DFT results

At the r2SCAN+rVV10 level, a free-standing (100) film of 6 cation layers cut from monoclinic (P21/c) Hf0.5Zr0.5O2 (Hf and Zr in alternate planes, with 1 HCl taken up on each face per 27 Å² cell) (remark: not checked against measurements; sensitive to the arrangement of H) shows a mean cation Bader charge in cation layer 1 (counted from the face with the higher vacuum level) of 2.61 e, a mean cation Bader charge in cation layer 2 (counted from the face with the higher vacuum level) of 2.66 e, a mean cation Bader charge in cation layer 3 (counted from the face with the higher vacuum level) of 2.66 e, a mean cation Bader charge in cation layer 4 (counted from the face with the higher vacuum level) of 2.66 e, a mean cation Bader charge in cation layer 5 (counted from the face with the higher vacuum level) of 2.66 e and a mean cation Bader charge in cation layer 6 (counted from the face with the higher vacuum level) of 2.61 e. According to r2SCAN+rVV10, a free-standing (100) film of 6 cation layers cut from monoclinic (P21/c) ZrO2 (at +3% biaxial strain, bare) (remark: not checked against measurements) has a mean cation Bader charge in cation layer 1 (counted from the surface, mean of both faces) of 2.58 e, a mean cation Bader charge in cation layer 2 (counted from the surface, mean of both faces) of 2.66 e and a mean cation Bader charge in cation layer 3 (counted from the surface, mean of both faces) of 2.67 e. At the r2SCAN+rVV10 level, an isolated slab with 6 metal-atom layers built from bulk ferroelectric Pca21 HfO2 in the (010) orientation (polar axis c, with 2 H2O taken up on each face per 26 Å² cell) (remark: not checked against measurements) shows a mean cation Bader charge in cation layer 1 (counted from the surface, mean of both faces) of 2.66 e, a mean cation Bader charge in cation layer 2 (counted from the surface, mean of both faces) of 2.66 e and a mean cation Bader charge in cation layer 3 (counted from the surface, mean of both faces) of 2.66 e.